Computed values

LAK run on NaCl-type cadmium(II) sulfide finished: computed maximum bandgap in the neighbourhood of the Fermi energy = 1.186 eV, computed ε(lowest unoccupied) − ε(highest occupied) = 1.186 eV [experiment: CdS (hexagonal, P63mc): band gap = 2.42 eV]
DFT-PBE run on hexagonal iron germanide, neutral Ge interstitial, 36-atom cell, Ge-rich finished: ΔEf = 1.1 eV
LAK run on Sr4Al3InSn4 [P3m1, no. 156] finished: density of electronic states g(E) within roughly 0.4 eV on either side of the Fermi level = 0.195 states/eV per atom
PET-OMAD-S+D3(BJ) (machine-learned potential) run on NaLiCl2 [P4/mmm], (110) surface, 5.4 Å film finished: E_surf = 0.3 J/m²
DFT-r2SCAN run on SnPt3S3Se3Te2 [Pm, no. 6] finished: density of electronic states g(E) within roughly 0.4 eV on either side of the Fermi level = 0.142 states/eV per atom
DFT-r2SCAN run on GaAlAsSb [Pmm2, no. 25] finished: lattice constant a = 4.182 Å, cell parameter along the b axis = 4.186 Å, c lattice constant = 5.923 Å
DFT-PBE run on zinc-blende InP [F-43m], (110) surface, 10.5 Å film finished: average nearest-neighbour interatomic distance = 2.560 Å, extent of the slab's atomic coordinates along the surface normal = 8.870 Å, shortest nearest-neighbor distance = 2.537 Å
DFT (LDA) run on Si3Ge2Sn (11-20) surface [P3m1, no. 156], 8.1 Å film, hydrogen-capped (remark: doubtful: it includes the strain energy of another functional's geometry) finished: surface formation energy with respect to the bulk and H2 molecules = 0.003 J/m²
DFT-PBEsol run on dichromium carbide (10-10) surface [P-3m1, no. 164], 7.3 Å film (remark: doubtful) finished: work function φ = 3.7 eV
DFT-PBE run on α-FeSO4 [Cmcm] finished: total magnetic moment per atom = 0.7 μ_B/atom
DFT-PBEsol run on Fe2CoNi [I-4m2], (100) surface, 5.2 Å film finished: total magnetic moment per atom = 2.0 μ_B/atom
DFT-PBEsol run on MgZnTe2 [R3m], Li substituting for Zn, 1 in 7 finished: lattice constant a = 4.400 Å, c lattice constant = 21.97 Å, average nearest-neighbor distance at the 4-coordinate dopant site = 2.732 Å, relative change in volume per atom = 0.237 %
LAK run on TiGeO4 (010) surface [Cmmm, no. 65], 9.8 Å film (remark: doubtful: it includes the strain energy of another functional's geometry) finished: E_surf = 1.4 J/m²
DFT-PBEsol run on In2BAlN4 [I-4, no. 82] finished: lattice constant a = 4.562 Å, c lattice constant = 8.535 Å
MACE-MPA-0 (machine-learned potential) run on face-centered cubic titanium (110) surface, 5.7 Å film finished: E_surf = 1.8 J/m² [experiment: Ti (phase not stated): mean surface energy = 1.69 J/m² (at the melting point)]
DFT-PBEsol run on monoclinic NaOH [P21/m], Cl substituting for O, 1 in 8 (remark: doubtful: the cell's symmetry or starting geometry may have kept it from a lower structure) finished: lattice constant a = 3.452 Å, cell parameter along the b axis = 3.391 Å, c lattice constant = 7.087 Å, mean distance between the dopant and the closest atom = 1.417 Å, relative change in volume per atom = 28.18 %
PBE+D3(BJ) run on Mg2SiO4 [Fd-3m], Ag substituting for Mg, 1 in 16 finished: net spin magnetization integrated over the cell = 1 μ_B, maximum local spin moment = 0.380 μ_B
DFT-PBE run on Mo2CoS4 [C2/m], (001) surface, 10.8 Å film finished: E_surf = 1.7 J/m²
PBEsol+D3(BJ) run on CuI [P3m1], sheet, 4 layers (remark: doubtful) finished: ionization energy = 4.7 eV [experiment: CuI (F-43m): ionisation energy = 6 eV (photoemission threshold)]
DFT-PBEsol run on Mg2ZnHgSTe3 [Pmm2, no. 25] finished: cell volume per atom = 29 Å³/atom
PBE+D3 run on β-germanium(IV) nitride (0001) surface, 6.2 Å film (remark: doubtful: it includes the strain energy of another functional's geometry) finished: E_surf = 2.1 J/m²
DFT-r2SCAN run on SnGeO4 [P-421m], Bi substituting for Sn, 1 in 4 finished: substitution energy = 3.5 eV
MACE-MPA-0 (machine-learned potential) run on ZrTaCN (11-20) surface [P3m1, no. 156], 7.9 Å film finished: E_surf = 2.6 J/m²
DFT-PBEsol run on Ga3AlN4 [P3m1], (11-20) surface, 6.4 Å film finished: electron affinity χ = 3.9 eV
DFT-r2SCAN run on MgGe2O5 [Cmcm] finished: cell volume per atom = 11 Å³/atom
DFT-PBEsol run on ordered Ca0.75Sr0.25 [Pm-3m, no. 221], neutral C interstitial, 32-atom cell, Sr-rich finished: ΔEf = 0.6 eV
DFT (LDA) run on Pt3Se4Te2 [P3m1, no. 156], two-dimensional (2D) nanosheet, 1 layer finished: density of electronic states g(E) within roughly 0.2 eV on either side of the Fermi level = 0.285 states/eV per atom
PBEsol+SOC run on SnIn (010) surface [C2/m, no. 12], 11.8 Å film (remark: doubtful) finished: density of electronic states g(E) within roughly 0.2 eV on either side of the Fermi level = 0.453 states/eV per atom
r2SCAN+D3(BJ) run on ordered SnS1.5Se0.5 [Cm, no. 8], two-dimensional (2D) nanosheet, 3 layers (remark: doubtful) finished: electron affinity χ = 5.1 eV
DFT-PBEsol run on ordered Sc0.5Ga0.5N (010) surface [Pmc21, no. 26], 11.8 Å film finished: average nearest-neighbour interatomic distance = 1.976 Å, extent of the slab's atomic coordinates along the surface normal = 9.690 Å, shortest nearest-neighbor distance = 1.942 Å
DFT-PBE run on Li2BaSrB6S12 [P1, no. 1] finished: computed E_gap = 2.8 eV
MACE-MPA-0 (machine-learned potential) run on ZrNbO4 [P-4m2], neutral Zr-on-Nb antisite, 24-atom cell, from the pure elements finished: ΔEf = -3.7 eV